Calculated properties

AM05 run on rhombohedral NaScCuAgCl₆ in R3 (remark: doubtful: the cell and its end members may not have kept one structure) finished: energy of mixing ΔE_mix (reference states: NaScAg₂Cl₆ and NaScCu₂Cl₆, both in space group R3) = 4.495 meV atom⁻¹